Simulation summary

When Lu3Y4Pd4 (I4/mmm) is calculated with r²SCAN, the density is 8.27 g/cm³, the energy above competing phases is 70 meV/atom, the cohesive energy is 4.80 eV/atom and the states at Fermi level is 0.57 per eV per atom.
When the (0001) surface plane of ilmenite-type MgGeO3 (R-3) is calculated with r²SCAN, the semilocal ionisation energy is 5.91 eV and the semilocal electron affinity is 1.06 eV.
We ran r²SCAN on W3Re2C4 (P6_3/mmc) and found that its bulk modulus is 410 GPa.
We ran r²SCAN on NaTaSiO5 (C2/c) and found that its volume is 12.2 Å³/atom.
When Pt31GeS32 (Imm2) is calculated with r2SCANh, the volume is 18.6 Å³/atom.
We ran rev-vdW-DF2 on Sb2Te3 (C2/m) and found that its energy of formation is -0.10 eV/atom. When Sb2Te3 (rhombohedral, R-3m) is measured, the formation enthalpy is -56.5 kJ/mol (298 K).
We ran r²SCAN on CsSc3Te4 (R-3m) and found that its density is 5.22 g/cm³, its energy above competing phases is -3 meV/atom, its cohesive energy is 4.14 eV/atom and its states at Fermi level is 0.34 per eV per atom.
When Ca3ZnO4 (P6_3mc) is calculated with r²SCAN, the volume is 13.5 Å³/atom.
We ran r2SCAN for the defects, against the other code's G0W0 band edges on 15R-SiC and found that its p-type doping limit above G0W0's valence-band top is -0.22 eV and its n-type doping limit below G0W0's conduction-band bottom is -1.65 eV.
When the (401) surface plane of Bi2GeO5 (Cmc2_1) is calculated with r²SCAN (remark: may be polar), the surface energy is 0.89 J/m2.
We ran r²SCAN on La18OTe35 (Pm) and found that its density is 6.64 g/cm³, its energy above competing phases is 49 meV/atom, its cohesive energy is 4.47 eV/atom and its states at Fermi level is 0.16 per eV per atom.
We ran r2SCAN+rVV10 on Bi23MoSbAs7Te24 (Cm) (remark: the magnetic order is undecided) and found that its net moment is 0.05 μB/atom.
When Mg6CdMnGa8Al8O32 (P1) is calculated with r²SCAN, the density is 4.81 g/cm³, the energy above competing phases is 21 meV/atom and the cohesive energy is 5.51 eV/atom.
When Ag7Ga8MoTe4S12 (P1) is calculated with r2SCANh, the largest atomic moment is 2.82 μB and the magnetisation is 0.00 T.
We ran r²SCAN on Hf4TlInPbB2N (R3m) and found that its volume is 17.2 Å³/atom.
When Y12Co35PtB24 (Cmmm) is calculated with r²SCAN (remark: the magnetic order is undecided), the net moment is 0.02 μB/atom.
We ran r2SCAN+D4 on In2Se7 (P2_1/c) and found that its volume is 30.0 Å³/atom.
When Y2SiPoO4 (Pbcm) is calculated with r²SCAN, the volume is 15.1 Å³/atom.
When Li2BeGaAlS5 (C2) is calculated with HSE, the calculated band gap is 4.36 eV.
When the (11-20) surface plane of Tl3CaHgTa3O14 (R-3m) is calculated with r2SCAN+rVV10 (remark: from the mean of two faces 0.5 eV apart; a learned potential puts a cut that couldn't be used 0.10 J/m² lower), the semilocal ionisation energy is 7.31 eV and the semilocal electron affinity is 6.27 eV.
We ran HSE on GdLu2H3O3 (P-6) and found that its calculated least direct gap is 4.62 eV, its calculated band gap with spin-orbit coupling is 4.55 eV, its density is 10.04 g/cm³ and its energy above competing phases is 16 meV/atom.
When Mg12Ni23VO36 (Cm) is calculated with r2SCAN+U, the largest atomic moment is 2.23 μB, the magnetisation is 0.09 T and the lead of parallel spins over the best other order is -69 meV per magnetic atom.
When MnHfO3 (R-3) is calculated with r²SCAN, the shear modulus is 55 GPa and the Young's modulus is 148 GPa.
We ran r²SCAN on IrTa2O6 (P42/mnm) and found that its density is 10.39 g/cm³, its energy above competing phases is 236 meV/atom, its cohesive energy is 6.78 eV/atom and its states at Fermi level is 0.15 per eV per atom.
When CrTaO4 (P2/c) is calculated with r²SCAN, the density is 7.71 g/cm³, the energy above competing phases is -20 meV/atom and the cohesive energy is 6.64 eV/atom.
When BaTi3O7 (C2/c) is calculated with r²SCAN, the hole self-trapping energy is 0.46 eV and the depth of the self-trapped hole's level is 1.48 eV.
When CaIr2B2 (Fddd) is calculated with r2SCAN+rVV10, the calculated band gap is 0.00 eV.
We ran HSE on Rb2CuTaTe4 (Fddd) and found that its calculated least direct gap is 1.87 eV and its calculated band gap with spin-orbit coupling is 1.50 eV.
When As2OS2 (P2_1/c) is calculated with HSE06+D3, the calculated band gap is 3.25 eV.
When BiCu2SbS4 (Pmn2_1) is calculated with r2SCAN+rVV10, for its lowest face, the surface energy is 0.42 J/m².
We ran r²SCAN on Ag2ZrSiO5 (Pnna) and found that its volume is 12.8 Å³/atom.
When Nd2ThO4Te (P4/mmm) is calculated with HSE (remark: 4f levels left out), the calculated band gap is 2.27 eV.